Calculations on hole transport in cubic KF (Fm-3m, no. 225) with HSE06 + SOC (remark: The holes are so heavy that they may hop rather than move in bands, which the calculation assumes) yield a Seebeck coefficient at room temperature and a carrier concentration of 1e+18 cm⁻³ of 889 μV K⁻¹, a Seebeck coefficient at room temperature and a carrier concentration of 1e+19 cm⁻³ of 691 μV K⁻¹, a Seebeck coefficient at room temperature and a carrier concentration of 1e+20 cm⁻³ of 493 μV K⁻¹ and a Seebeck coefficient at room temperature and a carrier concentration of 1e+21 cm⁻³ of 303 μV K⁻¹.
With HSE06 + SOC, we obtain for n-type carriers in hexagonal WZnN2 (P6_3/mmc, no. 194) a Seebeck coefficient at room temperature and a carrier concentration of 1e+18 cm⁻³ of -550 μV K⁻¹, a Seebeck coefficient at room temperature and a carrier concentration of 1e+19 cm⁻³ of -353 μV K⁻¹, a Seebeck coefficient at room temperature and a carrier concentration of 1e+20 cm⁻³ of -168 μV K⁻¹ and a Seebeck coefficient at room temperature and a carrier concentration of 1e+21 cm⁻³ of -48 μV K⁻¹.
With r²SCAN + SOC, we obtain for hole transport in orthorhombic C4H14F5InN2 (Ibam, no. 72) (remark: The holes are so heavy that they may hop rather than move in bands, which the calculation assumes) a Seebeck coefficient at room temperature and a carrier concentration of 1e+18 cm⁻³ of 791 μV K⁻¹, a Seebeck coefficient at room temperature and a carrier concentration of 1e+19 cm⁻³ of 592 μV K⁻¹, a Seebeck coefficient at room temperature and a carrier concentration of 1e+20 cm⁻³ of 394 μV K⁻¹ and a Seebeck coefficient at room temperature and a carrier concentration of 1e+21 cm⁻³ of 198 μV K⁻¹.
Calculations on n-type carriers in triclinic Sb2O8STe (P-1, no. 2) with r²SCAN + SOC yield a Seebeck coefficient at room temperature and a carrier concentration of 1e+18 cm⁻³ of -656 μV K⁻¹, a Seebeck coefficient at room temperature and a carrier concentration of 1e+19 cm⁻³ of -458 μV K⁻¹, a Seebeck coefficient at room temperature and a carrier concentration of 1e+20 cm⁻³ of -264 μV K⁻¹ and a Seebeck coefficient at room temperature and a carrier concentration of 1e+21 cm⁻³ of -87 μV K⁻¹.
With HSE06 + SOC, we obtain for hole transport in orthorhombic NbAgO3 (Cmcm, no. 63) a Seebeck coefficient at room temperature and a carrier concentration of 1e+18 cm⁻³ of 620 μV K⁻¹, a Seebeck coefficient at room temperature and a carrier concentration of 1e+19 cm⁻³ of 426 μV K⁻¹, a Seebeck coefficient at room temperature and a carrier concentration of 1e+20 cm⁻³ of 261 μV K⁻¹ and a Seebeck coefficient at room temperature and a carrier concentration of 1e+21 cm⁻³ of 160 μV K⁻¹.
Calculations on n-type carriers in rhombohedral BaSr2As2O8 (R-3m, no. 166) with r²SCAN + SOC yield a Seebeck coefficient at room temperature and a carrier concentration of 1e+18 cm⁻³ of -383 μV K⁻¹, a Seebeck coefficient at room temperature and a carrier concentration of 1e+19 cm⁻³ of -194 μV K⁻¹ and a Seebeck coefficient at room temperature and a carrier concentration of 1e+20 cm⁻³ of -59 μV K⁻¹.
Calculations on n-type carriers in half-Heusler IrHfSb (F-43m, no. 216) with r²SCAN + SOC yield a Seebeck coefficient at room temperature and a carrier concentration of 1e+18 cm⁻³ of -307 μV K⁻¹, a Seebeck coefficient at room temperature and a carrier concentration of 1e+19 cm⁻³ of -135 μV K⁻¹ and a Seebeck coefficient at room temperature and a carrier concentration of 1e+20 cm⁻³ of -45 μV K⁻¹.
Calculations on hole transport in perrierite-type Ti5Sr4Si4O22 (C2/m, no. 12) with HSE06 + SOC (remark: The holes are so heavy that they may hop rather than move in bands, which the calculation assumes) yield a Seebeck coefficient at room temperature and a carrier concentration of 1e+18 cm⁻³ of 682 μV K⁻¹, a Seebeck coefficient at room temperature and a carrier concentration of 1e+19 cm⁻³ of 484 μV K⁻¹, a Seebeck coefficient at room temperature and a carrier concentration of 1e+20 cm⁻³ of 285 μV K⁻¹ and a Seebeck coefficient at room temperature and a carrier concentration of 1e+21 cm⁻³ of 81 μV K⁻¹.
Calculations on n-type carriers in marcasite-type OsAs2 with HSE06 + SOC yield a Seebeck coefficient at room temperature and a carrier concentration of 1e+18 cm⁻³ of -530 μV K⁻¹, a Seebeck coefficient at room temperature and a carrier concentration of 1e+19 cm⁻³ of -334 μV K⁻¹, a Seebeck coefficient at room temperature and a carrier concentration of 1e+20 cm⁻³ of -154 μV K⁻¹ and a Seebeck coefficient at room temperature and a carrier concentration of 1e+21 cm⁻³ of -62 μV K⁻¹.
Calculations on n-type carriers in tetragonal AlInMgS4 (I-4, no. 82) with HSE06 + SOC yield a Seebeck coefficient at room temperature and a carrier concentration of 1e+18 cm⁻³ of -341 μV K⁻¹, a Seebeck coefficient at room temperature and a carrier concentration of 1e+19 cm⁻³ of -158 μV K⁻¹ and a Seebeck coefficient at room temperature and a carrier concentration of 1e+20 cm⁻³ of -44 μV K⁻¹.
Calculations on hole transport in triclinic Na4TeO5 (P-1, no. 2) with r²SCAN + SOC (remark: The holes are so heavy that they may hop rather than move in bands, which the calculation assumes) yield a Seebeck coefficient at room temperature and a carrier concentration of 1e+18 cm⁻³ of 806 μV K⁻¹, a Seebeck coefficient at room temperature and a carrier concentration of 1e+19 cm⁻³ of 607 μV K⁻¹, a Seebeck coefficient at room temperature and a carrier concentration of 1e+20 cm⁻³ of 409 μV K⁻¹ and a Seebeck coefficient at room temperature and a carrier concentration of 1e+21 cm⁻³ of 214 μV K⁻¹.
Calculations on n-type carriers in monoclinic NiTa2Se7 (C2/m, no. 12) with HSE06 + SOC yield a Seebeck coefficient at room temperature and a carrier concentration of 1e+18 cm⁻³ of -7 μV K⁻¹, a Seebeck coefficient at room temperature and a carrier concentration of 1e+19 cm⁻³ of -7 μV K⁻¹, a Seebeck coefficient at room temperature and a carrier concentration of 1e+20 cm⁻³ of -8 μV K⁻¹ and a Seebeck coefficient at room temperature and a carrier concentration of 1e+21 cm⁻³ of -24 μV K⁻¹.
Calculations on hole transport in tetragonal AuAg2AsS4 (I-4, no. 82) with r²SCAN + SOC (remark: The undoped crystal's own electrons and holes change the coefficient by 10 μV/K or more up to 10¹⁸ per cm³ at 300 K, up to 10¹⁹ at 600 K and up to 10²⁰ at 900 K, and the second set's often at heavier doping and lower temperature too. Those values, of which some even have their sign reversed, hang on the gap, and on giving electrons and holes the same relaxation time. r2SCAN usually makes a gap too narrow. HSE06 gives these bands a gap of 0.83 eV) yield a Seebeck coefficient at room temperature and a carrier concentration of 1e+18 cm⁻³ of 451 μV K⁻¹, a Seebeck coefficient at room temperature and a carrier concentration of 1e+19 cm⁻³ of 367 μV K⁻¹, a Seebeck coefficient at room temperature and a carrier concentration of 1e+20 cm⁻³ of 241 μV K⁻¹ and a Seebeck coefficient at room temperature and a carrier concentration of 1e+21 cm⁻³ of 116 μV K⁻¹.
Calculations on holes in SnGe3O8 (Immm) with r²SCAN + SOC yield a Seebeck coefficient at room temperature and a carrier concentration of 1e+18 cm⁻³ of 538 μV K⁻¹, a Seebeck coefficient at room temperature and a carrier concentration of 1e+19 cm⁻³ of 341 μV K⁻¹, a Seebeck coefficient at room temperature and a carrier concentration of 1e+20 cm⁻³ of 159 μV K⁻¹ and a Seebeck coefficient at room temperature and a carrier concentration of 1e+21 cm⁻³ of 47 μV K⁻¹.
With HSE06 + SOC, we obtain for hole transport in tetragonal Ga2Ca3O6 (I4/mmm, no. 139) a Seebeck coefficient at room temperature and a carrier concentration of 1e+18 cm⁻³ of 550 μV K⁻¹, a Seebeck coefficient at room temperature and a carrier concentration of 1e+19 cm⁻³ of 352 μV K⁻¹, a Seebeck coefficient at room temperature and a carrier concentration of 1e+20 cm⁻³ of 158 μV K⁻¹ and a Seebeck coefficient at room temperature and a carrier concentration of 1e+21 cm⁻³ of 57 μV K⁻¹.
With r²SCAN + SOC, we obtain for hole transport in trigonal Sc2YN3 (P-3m1, no. 164) (remark: The undoped crystal's own electrons and holes change the coefficient by 10 μV/K or more up to 10¹⁹ per cm³ at 600 K and up to 10²⁰ at 900 K, and the second set's often at heavier doping and lower temperature too. Those values, of which some even have their sign reversed, hang on the gap, and on giving electrons and holes the same relaxation time. r2SCAN usually makes a gap too narrow. HSE06 gives these bands a gap of 0.91 eV) a Seebeck coefficient at room temperature and a carrier concentration of 1e+18 cm⁻³ of 470 μV K⁻¹, a Seebeck coefficient at room temperature and a carrier concentration of 1e+19 cm⁻³ of 284 μV K⁻¹, a Seebeck coefficient at room temperature and a carrier concentration of 1e+20 cm⁻³ of 132 μV K⁻¹ and a Seebeck coefficient at room temperature and a carrier concentration of 1e+21 cm⁻³ of 39 μV K⁻¹.